Crystal	Case	Method	Remark	Result
the reaction SiBrI* → SiI* + Br* on Si-terminated NbSi2(10-12)	-	harmonic transition-state theory on rev-vdW-DF2	this method missed its lab check on barriers	log10 of the rate constant of the forward reaction in s⁻¹ at 200 °C 10.8; log10 of the rate constant of the forward reaction in s⁻¹ at 300 °C 11.0; log10 of the rate constant of the forward reaction in s⁻¹ at 400 °C 11.2
reaction Co(CO)* → Co* + CO* on Co/Si-terminated CoSi(100) precovered with 13.7 Si per nm²	surface cell area 1.17 nm²	harmonic transition-state theory on rev-vdW-DF2	this method missed its lab check on clean surfaces' barriers; the barrier may be too high, as the path starts above the reactants' lowest state; the saddle has no imaginary mode on a rigid slab	log10 of the rate constant of the forward reaction in s⁻¹ at 200 °C -3.5; log10 of the rate constant of the forward reaction in s⁻¹ at 300 °C -0.8; log10 of the rate constant of the forward reaction in s⁻¹ at 400 °C 1.2
CHCHO* → HCO* + CH* on Ru(10-11)	-	harmonic transition-state theory on optB88-vdW//rev-vdW-DF2	the same calculation in rev-vdW-DF2 missed its lab check on barriers	log10 of the rate constant of the forward reaction in s⁻¹ at 200 °C 6.2; log10 of the rate constant of the forward reaction in s⁻¹ at 300 °C 7.5; log10 of the rate constant of the forward reaction in s⁻¹ at 400 °C 8.4; log10 kb (s⁻¹ per site, unit coverages) at 300 °C -0.2
the reaction Al(CH3)F* → AlF* + CH3* on Mo(110)	-	harmonic transition-state theory on r²SCAN+rVV10//rev-vdW-DF2	the same calculation in rev-vdW-DF2 missed its lab check on barriers; no saddle, as the path falls straight to the products	log10 of the rate constant of the forward reaction in s⁻¹ at 200 °C 12.8; log10 of the rate constant of the forward reaction in s⁻¹ at 300 °C 12.6; log10 of the rate constant of the forward reaction in s⁻¹ at 400 °C 12.4; log10 kb (s⁻¹ per site, unit coverages) at 300 °C 7.4